Simulation summary

[HISS+SOC] In4PAsSb2 (P3m1), (11-20) surface, 8.8 Å thick: calculated electronic band gap = 1.65 eV
[HISS] Y2Te3 (Fddd), (100) surface, 8.6 Å film: valence band maximum below the vacuum level = 5.65 eV